- SnK2F4 (Cc, monoclinic): r2SCAN meta-GGA E_form -2.75 eV/atom
- ZrPtSi (Pnma): r2SCAN meta-GGA density 10.64 g cm⁻³, formation energy ΔE_cp relative to the most competing phases -119 meV atom⁻¹, atomization energy per atom 6.58 eV/atom, total DOS at the Fermi energy 0.09 per eV per atom
- In3PtIr5GeS4 (P2, monoclinic): HSE06 hybrid DFT calculated lowest direct bandgap 0.64 eV, calculated band gap including spin-orbit coupling 0.24 eV, density 11.35 g cm⁻³, formation energy ΔE_cp relative to the most competing phases 55 meV atom⁻¹
- NbIrTi7Hf15O48 (Cmm2, orthorhombic): r2SCANh magnetic moment 0.00 Bohr magnetons per atom
- Be3Cu28Ge5 (Cm, monoclinic): r2SCAN meta-GGA V/N 11.7 Å^3/atom
- Co4CuGa9Ge2 (P2), (11-1) surface, no spin: r2SCAN+rVV10 specific surface energy 1.22 J/m^2
- Pd33Se4 (Amm2, orthorhombic): r2SCAN+rVV10 V/N 16.1 Å^3/atom
- Bi6Rb2O3S6Cl2 (P-1, triclinic): r2SCAN+rVV10 bulk modulus B_0 39 GPa
- In2MgGeSb4 (I-42m, tetragonal): r2SCAN+rVV10 ⟨γ⟩_Wulff 0.61 J/m^2, dominant facet family's share of the equilibrium crystal shape (ECS) area 39 %, flatness of the equilibrium crystal shape 1.01, equilibrium crystal shape (ECS) elongation 1, Wadell sphericity of the Wulff polyhedron 0.96, 5 nm particle formation energy 0.003 eV/atom
- Ta3V2BeSi3 (Pnma): r2SCAN meta-GGA bulk modulus B_0 207 GPa
- Al2Si2O7 (P-31m, trigonal): r2SCAN meta-GGA E_form -3.13 eV/atom; vs observed: Al2Si2O7 (metakaolinite): formation enthalpy = -792.7 kcal/mol (298 K)
- KC3H (Imma, orthorhombic): HSE06 hybrid DFT calculated E_g 0.00 eV
- Bi13Te12Se4Cl8(0001) slab (R-3m, rhombohedral): rev-vdW-DF2 specific surface energy 0.10 J/m^2
- MgAl2O4 (magnesium aluminium oxide) (I41/amd, tetragonal), (116) slab: r2SCAN meta-GGA specific surface energy 1.91 J/m^2; vs observed: MgAl2O4 (spinel, Fd-3m): mean surface energy = 1.8 J/m² (surface enthalpy, derived indirectly, oxide melt solution calorimetry)
- Ga4Au3Ba (P4/mmm, tetragonal): r2SCAN meta-GGA bulk modulus B_0 73 GPa
- AlZnMn2(001) slab (P4/mmm, tetragonal), slab: large: RPBE ΔE_H (RPBE) -0.43 eV, ΔE_N (RPBE) -1.21 eV, DFT-RPBE ΔΔE_ads(H − N) 0.78 eV
- Na2Sr3O8 (P-1, triclinic): r2SCAN meta-GGA self-trapped hole level depth 2.84 eV, energy gain upon hole self-trapping 1.30 eV
- W2TiSi3O14 (C2, monoclinic): r2SCAN meta-GGA dominant facet family's share of the equilibrium crystal shape (ECS) area 83 %
- Ruddlesden-Popper Ba2ZrO4 (I4/mmm): r2SCAN meta-GGA density 6.02 g cm⁻³, formation energy ΔE_cp relative to the most competing phases -9 meV atom⁻¹, atomization energy per atom 6.40 eV/atom
- CoGe (cobalt monogermanide) (Pnma, orthorhombic): r2SCAN meta-GGA maximum on-site magnetic moment 1.02 μB, μ_0M 0.00 T, energy of the lowest non-ferromagnetic order relative to the ferromagnetic state -54.6 meV per magnetic atom
- Nb2B2As (Pmmn, orthorhombic): r2SCAN meta-GGA magnetic moment 0.00 Bohr magnetons per atom
- InBH4(210) slab (F-43m, cubic): DD-RSH-CAM, as a correction to r2SCAN+rVV10 depth of the valence band maximum below the vacuum level from DD-RSH-CAM 6.18 eV, DD-RSH-CAM electron affinity 1.65 eV
- Al2Rh (I4/mmm, tetragonal): DFT (PBEsol) V/N 13.9 Å^3/atom
- Pd2Fe(0001) slab (P-3m1, trigonal): r2SCAN meta-GGA specific surface energy 1.17 J/m^2